- amorphous-phase GeO<sub>2</sub>, 5 configurations, 108 atoms/cell: PBE0-D3(BJ) on r2SCAN+rVV10 geometries (remark: a learned potential made the glass) computed median zone-center bandgap with tail states included 5.77 eV